First-principles data

According to r2SCAN+rVV10, the etch step (*Si)Si(OH)3 + HF(g) → *SiH + SiF(OH)3(g) (HF breaking the last Si-Si back bond) on Si(111) surface with each topmost Si atom bonded to one H atom (cell area 1.15 nm²) has a dipole change Δμ per cell along the outward surface normal (TS minus starting surface) of -0.15 e Å, a partial atomic charge (Hirshfeld) of the reacting F in the transition structure of -0.21 e, a partial atomic charge (Hirshfeld) of the reacting H in the transition structure of 0.02 e and an outward dipole difference per cell, μ_final − μ_initial, between the surfaces after and before the step, with any gaseous product desorbed of -0.03 e Å.
At the r2SCAN+rVV10 level, the etch step (*N)SnF3 + HF(g) + H2O(g) → *NH + H2O(g) + SnF4(g) (HF breaking the last Sn-N back bond, with H2O as the proton's relay; once the site has reacted with 2 HF; Sn in place of the reacting Si atom; the site also has a dative bond to *NH; the site also has a dative bond to *NH2) on β-Si3N4(0001) surface with 6.0 NH2 groups and 6.0 NH groups per nm² (cell area 1.50 nm²) shows an outward dipole difference per cell, μ_final − μ_initial, between the surfaces after and before the step, with any gaseous product desorbed of 0.67 e Å.
At the r2SCAN+rVV10 level, the etch step (*O)3SiH + HF(g) + NH3(g) → (*O)2SiHF + *OH + NH3(g) (HF breaking the Si-O back bond, with NH3 as the proton's relay) on α-cristobalite SiO2(101) with 4.9 Si-H per nm² (1.63 nm² cell) shows an outward dipole difference per cell, μ_final − μ_initial, between the surfaces after and before the step, with any gaseous product desorbed of 0.03 e Å.